DFT results

Calculations on a vacant S site (VS) in Li4P2S6 (lithium hexathiohypodiphosphate) (space group No. 164) (Wyckoff site 6i, x = 0.44, y = 0.56, z = 0.75) with r2SCAN with HSE06 band edges (remark: further charges may be stable) yield an emission FWHM at room temperature for electron capture in charge state +1 of 0.58 eV.
With r2SCAN+rVV10, we obtain for CrTa2Se2S4(0001) surface (space group No. 160) (Se termination above Cr and, on the other side, S termination above Ta, S and S) a surface energy γ̄ (mean of top and bottom surfaces) of 0.19 J m-2, an E_cleav of 23.2 meV/Å² and an average isotropic surface stress (positive = tensile) of 0.0 N/m.